First-principles data

Pr₂B₄O₈ICl(001) slab (P1) by r2SCAN+rVV10 => specific surface energy 0.11 J/m2
Fe3Ni2Si3 (P63/mcm), double counting: fixed, bands: r2scan, kelvin: 600 by r2SCAN+DMFT at 600 K with a fixed double counting, paramagnetic => DMFT-calculated electronic gap of the paramagnet 0.0 eV, largest long-lived local moment along one axis in paramagnetic DMFT 0.60 μB, maximum DMFT instantaneous local moment √⟨m_z²⟩ 1.80 μB
Mn₇Al₁₉(0001) slab (P3̄m1) by r²SCAN => specific surface energy 1.41 J/m2
Ba₂Cu₂Se₃ (Imm2) by r²SCAN => crystallographic density Dx 4.94 g/cm³, energy above the convex hull of competing phases 58 meV/atom, E_coh 4.15 eV per atom
Ca₃La₂N₄ (Cm) by r²SCAN => net magnetic moment μ 0.00 μ_B/atom
Ti₆CN₃ (P2₁/m) by r2SCAN+DMFT at 600 K with a fixed double counting, paramagnetic => DMFT-calculated electronic gap of the paramagnet 0.0 eV, ratio of the DMFT effective mass to the band mass 1.15, DMFT Sommerfeld coefficient Cel/T per formula unit 10.3 mJ/(mol K²), maximum DMFT instantaneous local moment √⟨m_z²⟩ 1.54 μB, largest long-lived local moment along one axis in paramagnetic DMFT 0.10 μB
Na4CdO3 (P-1), (111) surface by r2SCAN+rVV10 => specific surface energy 0.63 J/m2
V₃Se₅ (P6₃/mmc) by r2SCAN+rVV10 => mean atomic volume 20.1 A^3/atom
MgGaAt₅ (C2/m) by r2SCAN+rVV10 => mean atomic volume 40.8 A^3/atom
Sr₂Y₂O₅ (Pbam) by r²SCAN => formation enthalpy -3.44 eV per atom
Tc₄Os₃Al (P1̄) by r²SCAN => net magnetic moment μ 0.00 μ_B/atom
CoZnB (P-1) by r²SCAN => crystallographic density Dx 7.41 g/cm³, energy above the convex hull of competing phases 37 meV/atom, E_coh 4.29 eV per atom, electronic DOS g(EF) 0.20 per eV per atom